Calculated properties

TiTaC in P3m1, (11-20) surface, 6.1 Å film
functional: r2SCAN meta-GGA
surface energy σ: 3.24 J m-2

(11-20)-oriented GaAlNAs surface in P3m1, no. 156, film 7.0 angstroms in thickness
functional: GGA-PBEsol
surface energy σ: 0.11 J m-2